DFT results

Task: estimate the DFT-r2SCAN result for an isolated sheet of Fe4S2TeSe (remark: doubtful: it includes the strain energy of another functional's geometry).
Answer: ΔE_mix vs. isostructural 2D Fe2SSe and 2D Fe2STe -1.802 meV per atom